Within DFT (LDA), Fe$_{7}$Mo (space group Im$\bar{3}$m) is found to have a net magnetic moment of 1.68 μB/atom.
Within PET-OMAD-S (machine-learned potential), Ni$_{3}$Au$_{2}$Cd$_{3}$ (space group Pmmm) is found to have a lowest optical phonon at the zone centre (negative if imaginary) of 60.96 cm⁻¹.
In$_{3}$GaAl$_{2}$N$_{6}$ (space group P3m1) was studied in PET-OMAD-S (machine-learned potential), where its volume equals 13.1 Å³/atom.
Within DFT-r2SCAN, ZrWO$_{5}$ (space group Pm) (+1% biaxial strain in the (001) plane) is found to have a hole mass (harmonic mean over directions) of 2.003 m_e, an energy relative to the unstrained cell of 2.288 meV/atom and a mean in-plane stress, positive in tension of 2.992 GPa.